solid Re(C5H4NO)(CO)4 (C5H4NO has SMILES [O-]C=C1C=CC=N1) (molecular crystal, SG P21/c, 4 f.u./primitive cell) was studied in rev-vdW-DF2, where its intermolecular d$_{min}$(Re···C) equals 4.28 Å.